First-principles data

crystal; space group; system; theory; remark; E_f [eV]
monoclinic SbP5; No. 8; neutral vacant phosphorus site (site 2 of 5), 60-atom cell, Sb-rich; TM; doubtful: it includes the strain energy of another functional's geometry; 1.27
tetragonal HgCd2MgTe4; No. 121; neutral mercury on the magnesium site, 40-atom cell, from the pure elements; r2SCAN; -; 1.72